First-principles data

[PET-OMat-S (machine-learned potential)] L12 NbRu₃ (Pm3̄m): lowest optical phonon at the zone centre (negative if imaginary) = 115.3 cm⁻¹
[DFT (r2SCAN)] ZrV₂C₂ (Immm): lowest optical phonon at the zone centre (negative if imaginary) = 189.1 cm⁻¹
[DFT (r2SCAN)] Si3CSn2 (Imm2), -1.5% biaxial strain in the (100) plane: lowest optical phonon at the zone centre (negative if imaginary) = 64.77 cm⁻¹
[DFT-PBEsol] thortveitite-type indium pyrosilicate: lowest optical phonon at the zone centre (negative if imaginary) = 106.3 cm⁻¹
[PET-MAD-S 1.6 (machine-learned potential)] BaGa₂SiN₄ (I4̄2m): lowest optical phonon at the zone centre (negative if imaginary) = 157.3 cm⁻¹, mean lattice thermal conductivity at 300 K = 6.985 W/(m K), lattice thermal conductivity across the c axis at 300 K = 7.382 W/(m K), lattice thermal conductivity along the c axis at 300 K = 6.192 W/(m K), mean lattice thermal conductivity at 300 K with a single isotope of each element = 7.035 W/(m K)
[MEAM (force field)] VPd3 (Pm-3m) (remark: not the ground state): lowest optical phonon at the zone centre (negative if imaginary) = 143.4 cm⁻¹
[PET-OMat-S (machine-learned potential)] Pt₃Ni₂Cd (P4/mmm): lowest optical phonon at the zone centre (negative if imaginary) = 59.23 cm⁻¹
[DFT (r2SCAN)] HfSiGe2O8 (P2/m): lowest optical phonon at the zone centre (negative if imaginary) = 121.8 cm⁻¹, mean lattice thermal conductivity at 300 K = 19.25 W/(m K), mean lattice thermal conductivity at 300 K with a single isotope of each element = 19.59 W/(m K)
[DFT (r2SCAN)] LuTi₂Ga₄ (I4/mmm), +2.4% uniaxial strain along [001]: lowest optical phonon at the zone centre (negative if imaginary) = 69.01 cm⁻¹
[DFT (r2SCAN)] orthorhombic magnesium silicon nitride (Pna2₁), -2.4% uniaxial strain along [100]: lowest optical phonon at the zone centre (negative if imaginary) = 220.5 cm⁻¹, mean electronic relative permittivity = 4.078, long-wavelength refractive index (mean over directions) = 2.019
[MACE-MPA-0+D3(BJ) (machine-learned potential)] InGa7Se6S2 (P3m1), +1% uniaxial strain along [11-20]: lowest optical phonon at the zone centre (negative if imaginary) = 10.60 cm⁻¹
[PET-OMat-S (machine-learned potential)] LaCu3Ge (Cm): lowest optical phonon at the zone centre (negative if imaginary) = 30.25 cm⁻¹
[DFT (r2SCAN)] FeNbF₆ (Fm3̄m), -0.5% biaxial strain in the (001) plane (remark: doubtful: the run may have ended in a false, metastable or unconverged electronic or spin state): lowest optical phonon at the zone centre (negative if imaginary) = -326.3 cm⁻¹
[DFT-PBEsol] Sc2CuGa3 (P3m1): lowest optical phonon at the zone centre (negative if imaginary) = 120.2 cm⁻¹
[DFT (r2SCAN)] Ba₃CdO₄ (Cmmm): lowest optical phonon at the zone centre (negative if imaginary) = -121.2 cm⁻¹, mean electronic relative permittivity = 4.282, long-wavelength refractive index (mean over directions) = 2.069
[DFT-PBEsol] BeCd₄Se₅ (I4̄), at 2 GPa: lowest optical phonon at the zone centre (negative if imaginary) = 48.76 cm⁻¹